Q: What does rev-vdW-DF2 give for the band of the bend of SiH bonded to two N and O (the higher in wavenumber of 2 such; one mode per cell) at the reacting site after the step O-SiMe3* + SiH(NMe2)3 → O-SiH(NMe2)2* + SiMe3(NMe2) (earlier: SiMe3(NMe2) binds at O-H and loses NMe2 as HNMe2) on SiO2(101) (α-cristobalite, 4.9 single silanols/nm²) (A_cell = 1.6 nm²) (remark: such values missed their lab check in r2SCAN+rVV10; the product may have lower forms)?
A: The harmonic vibrational frequency is 857 cm-1.

Task: estimate the DFT-PBEsol result for the band of the symmetric Ru-C stretch of CH bonded to two C and Ru (one mode per cell) at the reacting site after the step Ru(EtCp)2 → C14H17Ru* + H* (Ru(EtCp)2 dissociates at a C-H bond of an ethyl's CH3) on bare Ir(111) surface (A_cell = 1.0 nm²) (remark: such values missed their lab check in r2SCAN+rVV10; the product may have lower forms).
Answer: harmonic vibrational frequency 362 cm-1

Q: What does DFT-PBEsol give for the band of the wag of BH2 bonded to two Si (mixed with the antisymmetric Si-B stretch of BH2 bonded to two Si; one mode per cell) at the reacting site after the step BH3(g) + H* → BH2* + H2(g) (at a surface Si atom) on H-passivated Si(001)-2×1 (A_cell = 2.4 nm²) (remark: other bonds also changed, which the equation doesn't show; the product may have lower forms)?
A: The harmonic vibrational frequency is 746 cm-1.

Task: estimate the rev-vdW-DF2 result for the band of the Mo-Cl stretch of Cl bonded to Mo (one mode per cell) at the reacting site after the step MoO2Cl2 → MoO2Cl* + Cl* on bare Rh(111) surface (A_cell = 1.0 nm²) (remark: such values missed their lab check in r2SCAN+rVV10; the product may have lower forms).
Answer: harmonic vibrational frequency 403 cm-1

Q: What does r²SCAN+rVV10 give for the band of the wag of NH2 bonded to Hf and Si (the 3rd highest in wavenumber of 3 such; one mode per cell) at the reacting site after the step N-H* + HfCl4 → N-HfCl3* + HCl on β-Si3N4(0001) surface terminated with 6.0 NH2 and 6.0 NH per nm² (A_cell = 1.5 nm²) (remark: such values missed their lab check in r2SCAN+rVV10; the product may have lower forms; less sure, as it couples to atoms that were held)?
A: The harmonic vibrational frequency is 743 cm-1.

Q: What does rev-vdW-DF2 give for the band of the skeletal bend at Al bonded to C and three O (the lower in wavenumber of 2 such; 2 modes per cell) at the reacting site before the step O-AlMe(OiPr)* + H2O → O-Al(OH)(OiPr)* + CH4 (earlier: AlMe2(OiPr) monomer binds at O-H and loses Me as CH4) on amorphous InGaZnO4 with 6.9 OH per nm² (1.2 nm² cell) (remark: such values missed their lab check in r2SCAN+rVV10; one small patch, and a learned potential made the glass)?
A: The intensity-weighted centroid of the harmonic frequencies is 419 cm-1.

Q: What does RPBE at r²SCAN's lattice give for N_O-Li_Mg in magnesia (MgO) (#225) (charge +3, Cs symmetry, local vibrational mode: the highest of 3) (remark: its lab check passed, but had no case like this)?
A: The harmonic frequency is 977 cm-1.

Q: What does rev-vdW-DF2 give for the band of the Si-O stretch of O bonded to two Hf and Si (one mode per cell) at the reacting site after the step SiCl4 → SiCl3* + Cl* on bare (-111) surface of monoclinic HfO2 (A_cell = 1.3 nm²) (remark: such values missed their lab check in r2SCAN+rVV10; the product may have lower forms)?
A: The harmonic vibrational frequency is 933 cm-1.

Task: estimate the RPBE at r²SCAN's lattice result for F_O-C_O in bixbyite indium(III) oxide (#206) (charge +1, C1 symmetry, local vibrational mode: the 2nd highest of 3) (remark: its lab check passed, but had no case like this; may lie within the host's longitudinal optical band).
Answer: harmonic frequency 650 cm-1

Q: What does rev-vdW-DF2 give for the band of the rock of AsH2 bonded to Si (one mode per cell) at the reacting site after the step AsH3(g) → AsH2* + H* (at the two atoms of one dimer (bare Si and bare Si)) on 2×1 reconstruction of clean Si0.75Ge0.25(001) (A_cell = 2.4 nm²) (remark: the product may have lower forms)?
A: The harmonic vibrational frequency is 608 cm-1.

Task: estimate the r²SCAN+rVV10 result for the band of the C-C stretch of CH3 bonded to C (the 3rd highest in wavenumber of 4 such; one mode per cell) at the reacting site after the step SiH3(NiPr2) → SiH3* + NiPr2* on bare Ru(0001) surface (A_cell = 1.0 nm²) (remark: such values missed their lab check in r2SCAN+rVV10; the product may have lower forms).
Answer: harmonic vibrational frequency 843 cm-1 and harmonic frequency of the deuterated isotopologue (D replacing H) 719 cm-1

Task: estimate the RPBE at r²SCAN's lattice result for S on C's site next to interstitial N in 4H-SiC (P63mc) (4H polytype, charge +1, C1 symmetry, local vibrational mode: the 2nd highest of 2 found about its light atoms) (remark: may lie within the host's longitudinal optical band).
Answer: harmonic frequency 965 cm-1

Q: What does r²SCAN+rVV10 give for a gain peak (mostly the Ge-H stretch of GeH bonded to three Ge) in the infrared difference spectrum (after less before, reacting groups only, field normal to the surface, 20 cm-1 line width) of the step SiH2Cl2(g) → SiHCl2* + H* (at the two atoms of one dimer (bare Ge and bare Ge)) on clean Ge(001)-(2×1) surface (A_cell = 2.6 nm²) (remark: the product may have lower forms)?
A: The harmonic vibrational frequency is 2049 cm-1.

Task: estimate the DFT-PBEsol result for the band of the umbrella of CH3 bonded to Mo and Si (mixed with the antisymmetric deformation of CH3 bonded to Mo and Si; 3 modes per cell) at the reacting site after the step SiHMe3 → SiMe3* + H* on bare Mo(110) surface (A_cell = 1.1 nm²) (remark: such values missed their lab check in r2SCAN+rVV10; the product may have lower forms).
Answer: intensity-weighted centroid of the harmonic frequencies 1269 cm-1

Q: What does r²SCAN+rVV10 give for a gain peak (mostly the bend of OH bonded to three Al) in the infrared difference spectrum (after less before, reacting groups only, field normal to the surface, 20 cm-1 line width) of the step O-SiMe3* + AlMe3 → O-AlMe2* + SiMe4 (earlier: SiMe3(NMe2) binds at O-H and loses NMe2 as HNMe2) on hydroxylated α-Al2O3(0001) with a bridging OH density of 15.3 nm⁻² (A_cell = 1.4 nm²) (remark: such values missed their lab check in r2SCAN+rVV10; the product may have lower forms)?
A: The harmonic vibrational frequency is 1266 cm-1.

Q: What does RPBE at r²SCAN's lattice give for Mn on Ga's site next to interstitial Be in wurtzite GaN (P63mc) (charge +2, Cs symmetry, local vibrational mode: the highest of 7)?
A: The harmonic frequency is 862 cm-1.

Task: estimate the RPBE at r²SCAN's lattice result for Sn_In-P_In in cubic indium(III) phosphide (#216) (charge +1, Cs symmetry, local vibrational mode: the 2nd highest of 11).
Answer: harmonic vibrational frequency (64-site supercell, single k-point) 397 cm-1

Task: estimate the r²SCAN+rVV10 result for the band of the Si-C stretch of CH3 bonded to Si (one mode per cell) at the reacting site after the step SiMe3(NMe2) → SiMe3* + NMe2* on bare W(110) surface (A_cell = 1.1 nm²) (remark: such values missed their lab check in r2SCAN+rVV10; the product may have lower forms).
Answer: harmonic vibrational frequency 656 cm-1

Q: What does PBEsol at r²SCAN's lattice give for O_As-Cu_Ga in zinc-blende gallium(III) arsenide (charge -1, C3v symmetry, local vibrational mode: the only one, 2-fold degenerate)?
A: The harmonic vibrational frequency (64-site supercell, single k-point) is 394 cm-1.